Computed values

interstitial O near the a-Al2O3/a-InGaZnO4 interface, 2.3 Å into the amorphous Al2O3 from interface 1, bonded to 1 Al + 1 In + 1 O at charge +1, bonded to 2 Al + 1 In at charge -2; DFT-HSE06 (remark: one site in one model; includes a wider rearrangement of the stack; not converged with the cell's size; this method missed its lab check); defect level (+1/0) above EV of a-InGaZnO4: 1.05 eV; separation between the amorphous InGaZnO4 conduction-band edge and the +1/0 trap level, EC − Et: 1.57 eV; defect level (+1/0) above EV of a-Al2O3: 0.75 eV; separation between the amorphous Al2O3 conduction-band edge and the +1/0 trap level, EC − Et: 4.69 eV; defect level (0/-2) above EV of a-InGaZnO4: 1.58 eV; separation between the amorphous InGaZnO4 conduction-band edge and the 0/-2 trap level, EC − Et: 1.04 eV
interstitial H near the interface of amorphous SiO2 on amorphous InGaZnO4, 4.1 Å into the amorphous SiO2 from interface 2, bonded to 1 O at charge +1, bonded to 1 Si at charge -1; DFT-HSE06 (remark: one site in one model; one charge is only metastable; not converged with the cell's size; this method missed its lab check); defect level (+1/-1) above EV of a-InGaZnO4: 3.56 eV; separation between the amorphous InGaZnO4 conduction-band edge and the +1/-1 trap level, EC − Et: -0.94 eV; defect level (+1/-1) above EV of a-SiO2: 4.44 eV; separation between the amorphous SiO2 conduction-band edge and the +1/-1 trap level, EC − Et: 3.03 eV